UCu2Si2 in P4/nmm, neutral Cu vacancy (4-fold site), 30-atom cell, from the pure elements / MACE-MPA-0 (machine-learned potential) / E_f 1.27 eV
tetragonal YMn₂Ga₄(101) in I4/mmm, 12.1 Å film / PBEsol / magnetization M 0.65 μB/atom
orthorhombic CrRu₃(100) in Imm2, 4.0 Å film / r2SCAN+rVV10 / calculated bandgap 0.00 eV
Ti3WAl2C2 in P3m1, neutral Al-on-C antisite (next to 6 Ti), 32-atom cell / mBEEF / mean density of states in a window of roughly ±0.4 eV centred on EF 0.440 states/eV per atom
tetragonal Sr₂Pd₃ZnSi₄ in P4̄m2, As atom occupying a Si lattice site (site 2 of 3), 5% As / r2SCAN / cell parameter a 4.287 Å / c-axis lattice parameter 10.15 Å / average distance from the impurity site to the 4 nearest atoms 2.548 Å / change in average atomic volume 0.569 %
rhombohedral ScBiTe₃ in R3m / rVV10 / conduction-band effective mass 0.85 m₀
chalcopyrite CuGaS2 in I-42d, Sb substituting for S, 1 in 16 / LDA (remark: doubtful) / net μ_spin per cell 0.000 μB / maximum spin magnetic moment on a single atom 0.000 μB
tetragonal LaScZn₂(110) in P4/mmm, 9.7 Å film / PBEsol / work function 3.27 eV